[PBEsol] (101) surface of α-cristobalite SiO2 with 4.9 Q³ silanols/nm², band of the symmetric Ru-C stretch of CH bonded to two C and Ru (one mode per cell) at the reacting site before the step O-Ru(C5H5)* + H2O → O-Ru(OH)* + CpH (earlier: RuCp2 binds at O-H and loses Cp as CpH), cell area 1.6 nm² (remark: not checked against measurements; less sure, as it couples to atoms that were held; rough, from few k-points): IR intensity per cell summed over both in-plane directions = 6.5 km/mol
[r2SCAN+rVV10] Ru(0001) + 1/4 ML O (hcp hollows, 2×2), band of the in-plane vibration of H bonded to three Ru (the lower in wavenumber of 2 such; one mode per cell) at the reacting site after the step MeOH → OMe* + H* (MeOH dissociates at a bond to H), cell area 1.0 nm² (remark: not checked against measurements; the product may have lower forms): out-of-plane IR intensity per cell = 0.0 km/mol
[PBEsol] β-Si3N4(10-10) with 4.5 NH2 and 4.5 NH per nm², band of the symmetric N-H stretch of weakly hydrogen-bonded NH2 bonded to Si (one mode per cell) at the reacting site after the step N-H* + HfCl4 → N-HfCl3* + HCl, 1.3 nm² cell (remark: not checked against measurements; the product may have lower forms): out-of-plane IR intensity per cell = 1.8 km/mol
[PBEsol] OH/Si(111) at 1 ML coverage (one OH atop each surface Si), band of the symmetric Si-C stretch of CH3 bonded to Si (mixed with the symmetric Si-O stretch of O bonded to two Si; one mode per cell) at the reacting site after the step O-H* + SiMe3(NMe2) → O-SiMe3* + HNMe2, cell area 1.2 nm² (remark: not checked against measurements; an idealized termination; the product may have lower forms; rough, from few k-points): IR intensity per cell summed over both in-plane directions = 0.5 km/mol
[rev-vdW-DF2] bare GaN(10-10) surface with no adsorbates, band of the symmetric N-C stretch of CH3 bonded to N (mixed with the rock of CH3 bonded to N; one mode per cell) at the reacting site after the step SiMe3(NMe2) → SiMe3* + NMe2*, cell area 1.0 nm² (remark: not checked against measurements; the product may have lower forms): out-of-plane IR intensity per cell = 12 km/mol
[PBEsol] a-InGaZnO4 terminated by OH at an areal density of 6.9 nm⁻², band of the O-H stretch of OH bonded to Ga (one mode per cell) at the reacting site before the step O-HfCl3* + H2O → O-HfCl2(OH)* + HCl (earlier: HfCl4 binds at O-H and loses Cl as HCl), cell area 1.2 nm² (remark: not checked against measurements; one small patch, and a learned potential made the glass; other bonds also changed, which the equation doesn't show): out-of-plane IR intensity per cell = 14 km/mol
[PBEsol] unpassivated Ge(100) reconstructed into asymmetric dimers with p(2×2) periodicity, band of the antisymmetric C-H stretch of CH2 bonded to C and N (the lower in wavenumber of 2 such; one mode per cell) at the reacting site after the step Hf(NEtMe)4 → Hf(NEtMe)3* + NEtMe*, cell area 1.3 nm² (remark: not checked against measurements; another conformer than in r2SCAN+rVV10; the product may have lower forms): out-of-plane IR intensity per cell = 21 km/mol
[PBEsol] α-Al2O3(0001) surface without adsorbates, band of the umbrella of CH3 bonded to Si (2 modes per cell) at the reacting site after the step SiMe2(NMe2)2 → SiMe2(NMe2)* + NMe2*, cell area 1.4 nm² (remark: not checked against measurements; other bonds also changed, which the equation doesn't show; the product may have lower forms; rough, from few k-points): IR intensity per cell summed over both in-plane directions = 61 km/mol
[r2SCAN+rVV10] amorphous Si2N2O with 1.7 NH2, 3.4 OH and 3.4 NH per nm², band of the O-H stretch of OH bonded to Si (one mode per cell), 1.2 nm² cell (remark: not checked against measurements; one small patch, and a learned potential made the glass): out-of-plane IR intensity per cell = 3.6 km/mol
[PBEsol] pristine Mo(110), band of the antisymmetric deformation of CH3 bonded to C (2 modes per cell) at the reacting site after the step EtSH → SEt* + H* (EtSH dissociates at a bond to H), cell area 1.1 nm² (remark: not checked against measurements; the product may have lower forms): out-of-plane IR intensity per cell = 4.4 km/mol